formula	symmetry	method	formation enthalpy [eV per atom]
PbMgF₆	R3̄	HSE06	-2.6
SrMn7O12	Im-3	r²SCAN	-2.2